{"compound": "S–Ca pair (neutral atoms, isolated)", "system": "lowest state found, head-on (180° c.m. scattering), c.m. energies", "method": "scalar-relativistic CCSD(T)", "remark": "not checked against measurements", "apsis of the collision at 1 eV [angstrom]": 1.788, "apsis of the collision at 3 eV [angstrom]": 1.702, "apsis of the collision at 10 eV [angstrom]": 1.517, "apsis of the collision at 100 eV [angstrom]": 0.956, "apsis of the collision at 300 eV [angstrom]": 0.701, "apsis of the collision at 1000 eV [angstrom]": 0.4495}